{"compound": "α-In2Se3 bilayer whose upper layer (4-fold side up) shifts laterally from BaCcB to CbAaC over an AbBcA lower layer (4-fold side down)", "system": "biaxial strain ε = -1%, site order: bottom to top, uppercase = anion", "method": "DFT-LDA", "remark": "the same calculation in r2SCAN+rVV10 missed its lab check; a layer's own planes slip at some shifts, so it may keep its form only by symmetry", "width of a shear domain wall (Frenkel-Kontorova model) [nm]": 3.20}